Compound & Case & Theory & Remark & Result \\
\hline
OH-terminated m-HfO$_2$($\bar{1}$11) (terminal OH: 2.3 nm⁻², bridging OH: 2.3 nm⁻²) & C atom (in C2H6HfO2; bonded to 3 H and O; C-O 1.40 Å) of the adsorbed product of the step O-H* + O-Hf(OMe)3* → (O)2Hf(OMe)2* + MeOH (earlier: Hf(OMe)4 monomer binds at O-H and loses OMe as MeOH), coverage 0.76 × 10¹⁴ cm⁻² & r2SCAN ΔSCF on r2SCAN+rVV10 geometries & not checked against measurements; the product may have lower forms & C 1s XPS chemical shift from C bound to 3 H and one O in gas-phase hafnium(IV) methoxide -0.16 eV; initial-state part of the C 1s shift (relative to C bonded to 3 H and O in gaseous Hf(OMe)4) 0.59 eV; final-state (screening) part of the C 1s shift (relative to C bonded to 3 H and O in gaseous Hf(OMe)4) -0.75 eV \\
Ru(0001) with 1 ML of H in fcc sites & C atom (in C9H24NO3Si, which has no bond to the surface; bonded to 3 H and C; one of 3 alike) of reacted (3-aminopropyl)triethoxysilane (turned into C9H24NO3Si (with H from the slab, with no bond to the surface)), coverage 0.63 × 10¹⁴ cm⁻² & PBEsol ΔSCF on r2SCAN+rVV10 geometries & not checked against measurements; other products may be lower; the hole is probably overscreened in this small cell & core-level C 1s binding-energy shift (relative to C bonded to 3 H and C in gaseous APTES, after adding the adsorbate-free surface's work function) 0.02 eV \\
amorphous SiO2 with 4.1 OH per nm² & C atom (in a molecule with no bond to the surface; bonded to N and 3 C; one of 2 alike) of intact adsorbed SiH2(NHtBu)2, coverage 0.69 per nm² & r2SCAN ΔSCF on r2SCAN+rVV10 geometries & not checked against measurements; one small patch, and a learned potential made the glass; the surface is metastable, as it has a lower form & core-level C 1s binding-energy shift (relative to C bonded to N and 3 C in gaseous SiH2(NHtBu)2) -0.33 eV; initial-state part of the C 1s shift (relative to C bonded to N and 3 C in gaseous SiH2(NHtBu)2) 0.33 eV; final-state (screening) part of the C 1s shift (relative to C bonded to N and 3 C in gaseous SiH2(NHtBu)2) -0.66 eV \\
a-Al$_2$O$_3$ with OH coverage of 7.2 nm⁻² & C atom (bonded to 2 H and 2 C; one of 2 alike) of intact adsorbed trimethyl(pyrrolidino)silane, coverage 0.90 × 10¹⁴ cm⁻² & r2SCAN ΔSCF on r2SCAN+rVV10 geometries & not checked against measurements; one small patch, and a learned potential made the glass; the surface is metastable, as it has a lower form; a bond of the surface opens & core-level C 1s binding-energy shift (relative to C bonded to 2 H and 2 C in gaseous SiMe3(NC4H8)) 0.21 eV; initial-state part of the C 1s shift (relative to C bonded to 2 H and 2 C in gaseous SiMe3(NC4H8)) 0.99 eV; final-state (screening) part of the C 1s shift (relative to C bonded to 2 H and 2 C in gaseous SiMe3(NC4H8)) -0.78 eV \\
clean Ir(111) & C atom (in CO; bonded to O, and to Ir of the surface) of reacted COS (split into CO (on Ir) and S (on Ir)), coverage 0.98 × 10¹⁴ cm⁻² & RPBE ΔSCF on r2SCAN+rVV10 geometries & not checked against measurements; other products may be lower & binding-energy shift ΔE$_b$ of the C 1s photoemission peak after adding the work function of the surface without adsorbates, taking C attached to O and S in gas-phase COS as zero -3.73 eV \\
clean amorphous InGaZnO$_4$ surface & C atom (bonded to 3 H and C; one of 3 alike) of intact adsorbed dicobalt hexacarbonyl tert-butylacetylene, coverage 0.86 × 10¹⁴ cm⁻² & PBEsol ΔSCF on r2SCAN+rVV10 geometries & not checked against measurements; one small patch, and a learned potential made the glass & core-level C 1s binding-energy shift (relative to C bonded to 3 H and C in gaseous CCTBA) -0.20 eV \\
clean Mo(110) & C atom (bonded to 3 H and C; one of 3 alike) of intact adsorbed NEt3, coverage 0.89 × 10¹⁴ cm⁻² & RPBE ΔSCF on r2SCAN+rVV10 geometries & not checked against measurements; the hole is probably overscreened in this small cell; a charge-transfer final state, so the main line may lie higher & core-level C 1s binding-energy shift (relative to C bonded to 3 H and C in gaseous NEt3, after adding the adsorbate-free surface's work function) -0.15 eV \\
clean (010) face of orthorhombic NiSi (Pnma, shortest axis b) & C atom (in C5CrO5; bonded to O and Cr; one of 4 alike) of reacted Cr(CO)6 (split into C5CrO5 (on Ni and Si) and CO (on Ni)), coverage 0.89 × 10¹⁴ cm⁻² & r2SCAN ΔSCF on r2SCAN+rVV10 geometries & not checked against measurements; the thin slab distorts; the surface is metastable, as it has a lower form; other products may be lower & binding-energy shift ΔE$_b$ of the C 1s photoemission peak after adding the work function of the surface without adsorbates, taking C attached to O and Cr in gas-phase Cr(CO)$_6$ as zero -2.58 eV; initial-state part of the C 1s shift (relative to C bonded to O and Cr in gaseous Cr(CO)6, after adding the adsorbate-free surface's work function) -0.10 eV; final-state (screening) part of the C 1s shift (relative to C bonded to O and Cr in gaseous Cr(CO)6, after adding the adsorbate-free surface's work function) -2.48 eV \\
bare TiN(100) & C atom (in C3H7Cl2Si; bonded to 2 H, C and Si) of reacted Si(nPr)Cl3 (split into C3H7Cl2Si (on Ti) and Cl (on Ti)), coverage 0.86 per nm² & PBEsol ΔSCF on r2SCAN+rVV10 geometries & not checked against measurements; other products may be lower; the hole is probably overscreened in this small cell; a charge-transfer final state, so the main line may lie higher & core-level C 1s binding-energy shift (relative to C bonded to 2 H, C and Si in gaseous Si(nPr)Cl3, after adding the adsorbate-free surface's work function) -3.26 eV \\
Si(100)-(2×1) with two H atoms per dimer, one at each end & C atom (in CH3O; bonded to 3 H and O) of reacted HCHO (turned into CH3O (with H from the slab, on Si)), coverage 0.85 × 10¹⁴ cm⁻² & PBEsol ΔSCF on r2SCAN+rVV10 geometries & not checked against measurements; other products may be lower & C 1s core-level shift with respect to gaseous HCHO (its C bound to 2 H and O) -3.80 eV \\
bare Cu(111) & C atom (bonded to H and 2 C, and to Cu of the surface; one of 4 alike) of intact adsorbed CpH, coverage 1.14 per nm² & r2SCAN ΔSCF on r2SCAN+rVV10 geometries & not checked against measurements & core-level C 1s binding-energy shift (relative to C bonded to H and 2 C in gaseous CpH, 1.35 and 1.49 Å from its heavy neighbours, after adding the adsorbate-free surface's work function) -1.13 eV; initial-state part of the C 1s shift (relative to C bonded to H and 2 C in gaseous CpH, 1.35 and 1.49 Å from its heavy neighbours, after adding the adsorbate-free surface's work function) 2.05 eV; final-state (screening) part of the C 1s shift (relative to C bonded to H and 2 C in gaseous CpH, 1.35 and 1.49 Å from its heavy neighbours, after adding the adsorbate-free surface's work function) -3.18 eV \\